Simulation summary

## an adlayer of Cp on Sc/Si-terminated ScSi(010) (axes c < a < b), 1.6 nm² cell
rev-vdW-DF2 results
remark: a forced packing, past saturation; lies above a mixture of thinner and denser layers in rev-vdW-DF2
work function of the adsorbate-covered surface at 5.0 per nm²: 4.59 eV
layer-averaged Bader charge of the adsorbates at a surface density of 5.0 nm⁻²: -0.63 e